Calculated properties

NiZnTi2O6 (R3), -1% uniaxial strain along [1-100]
functional: PBEsol
remark: doubtful
hole mass (harmonic mean over directions): 2.180 m_e

defect chalcopyrite cadmium selenogallate (#82), +4.5% biaxial strain in the (001) plane, other dimensions held
functional: PBEsol
hole mass (harmonic mean over directions): 0.541 m_e
energy relative to the unstrained cell: 21.92 meV/atom
mean in-plane stress, positive in tension: 2.811 GPa

AlGa3O6 (#146), -2% biaxial strain in the (0001) plane
functional: PBE+D3
hole mass (harmonic mean over directions): 1.368 m_e
energy relative to the unstrained cell: 11.81 meV/atom
mean in-plane stress, positive in tension: -10.04 GPa

ScPb2TaO6 (#25)
functional: r2SCAN
remark: doubtful
hole mass (harmonic mean over directions): 0.564 m_e

BaPbTi2O6 (#6), -1.5% biaxial strain in the (001) plane
functional: PBEsol
hole mass (harmonic mean over directions): 0.600 m_e
energy relative to the unstrained cell: 5.882 meV/atom
mean in-plane stress, positive in tension: -5.054 GPa

SbB3O6 (C2)
functional: LAK
hole mass (harmonic mean over directions): 2.469 m_e

Ga2Al3P2As3 (Imm2)
functional: PBE
hole mass (harmonic mean over directions): 0.334 m_e

WMoS2Se2 (#6), -3% biaxial strain in the (001) plane
functional: LDA
hole mass (harmonic mean over directions): 0.961 m_e

Sc2YInO6 (R3), +1.5% biaxial strain in the (0001) plane
functional: LDA
hole mass (harmonic mean over directions): 1.760 m_e
energy relative to the unstrained cell: 5.575 meV/atom
mean in-plane stress, positive in tension: 5.160 GPa

KLiTa2O6 (R3)
functional: PBEsol
remark: doubtful
hole mass (harmonic mean over directions): 1.901 m_e

Al5PAs2Sb2 (#8), +2.4% uniaxial strain along [001], other dimensions held
functional: r2SCAN
remark: doubtful
hole mass (harmonic mean over directions): 0.349 m_e

AlBP2 (#156), +2% biaxial strain in the (0001) plane, other dimensions held
functional: PBE
hole mass (harmonic mean over directions): 0.417 m_e